crystal & symmetry & theory & remark & result \\
\hline
Mn3FeSi4(02-21) surface & R3, #146 & r²SCAN & - & surface energy 2.04 J/m² \\
BaAg5(11-21) on top of YScO3(110) & - & r²SCAN+rVV10 & this method failed a lab check: work of separation & work of separation per unit area 1.09 J/m² \\
InGaSb2(100) [zincblende (110)] deposited on TiO2(110) [P42/mnm] & - & r²SCAN+rVV10 with HSE06 band edges & - & valence band step from the substrate to the film 3.16 eV; conduction band step from the substrate to the film -0.100 eV \\
Fm-3m Ir2P(111) on P63mc ZnO(0001)A & - & r²SCAN+rVV10 with HSE06 band edges & this method failed a lab check: a barrier's change between two metals on one substrate & E_c − E_F at the interface 0.809 eV; E_F − E_v at the interface 1.71 eV \\
Pnma NiGe(001) on P63/mmc Tl(10-11), fit 3 & - & r²SCAN+rVV10 & - & work of separation per unit area 1.50 J/m²; shortest film–substrate distance 2.67 Å; work function difference (film minus the substrate) 0.988 eV \\
MgCl2(0001) deposited on Na2PtO2(011), lattice match 2 & - & r²SCAN+rVV10 with HSE06 band edges & - & valence band step from the substrate to the film -5.91 eV; conduction band step from the substrate to the film -2.10 eV \\
Ga(010) on TaN(10−11) (ε-TaN structure) & - & r²SCAN+rVV10 & - & interface separation energy 2.12 J/m²; W_adh (upper limit 2 × metal surface energy) 2.12 J/m²; interface spacing 1.53 Å \\
PbTe(100) on top of CdTe(100) & - & r²SCAN+rVV10 & - & work of separation per unit area 0.559 J/m²; shortest film–substrate distance 3.12 Å; interface dipole potential -0.483 eV \\
BeTe(111)B deposited on RbYS2(0001) & - & r²SCAN+rVV10 with HSE06 band edges & - & valence band step from the substrate to the film 1.90 eV; conduction band step from the substrate to the film 1.06 eV \\
TiW4 & C2/m, #12 & r²SCAN & - & bulk modulus 269 GPa \\
monolayer WS2 contacted by Td-WTe2 & - & r²SCAN+rVV10 & - & unrelaxed work of separation W_sep 0.268 J/m²; interface distance d 3.45 Å; work function Φ of the contact 4.61 eV; vacuum level with the sheet relative to that without it 0.0790 eV \\
RbCl(100) deposited on PbTe(100) & - & r²SCAN+rVV10 with HSE06 band edges & - & valence band step from the substrate to the film -3.07 eV; conduction band step from the substrate to the film 2.84 eV \\